Calculated properties

1. orthorhombic MnMo2O4 (Ima2, orthorhombic): HSE06 largest atomic moment 4.04 μB, magnetisation 0.00 T, lead of parallel spins over the best other order -8 meV per magnetic atom
2. orthorhombic Ge3ReO8 (Pmn2_1, orthorhombic): HSE06 theoretical band gap 1.65 eV
3. monoclinic Co2FeRuS5 (Cm, monoclinic): r2SCAN+rVV10 formation energy -0.38 eV per atom
4. orthorhombic NiBTe3 (Pnnm, orthorhombic): r2SCAN+rVV10 volume 21.5 Å³ per atom
5. cubic NaWO3: r²SCAN theoretical band gap 0.00 eV
6. triclinic Cu2RuO3 (P1, triclinic): r²SCAN largest atomic moment 0.79 μB, magnetisation 0.02 T, size of the spin polarisation at Fermi level 11 %
7. hexagonal W2MoN3 (P-62m, hexagonal): r²SCAN formation energy -0.26 eV per atom
8. MnTe (F-43m): r²SCAN relative energy of the rock-salt form 71 meV per atom